When the solute Cu on the (111) surface of Co [Fm-3m] (unreconstructed, with the B step (close-packed, with a triangular microfacet), on the vicinal (332) surface with terraces 11.3 Å wide, one Cu per 7.3 Å of step, with Cu attached to the step as an adatom) is calculated with r²SCAN+rVV10 on rescaled PBEsol geometries, the magnetic moment of Cu is 0.0 μB.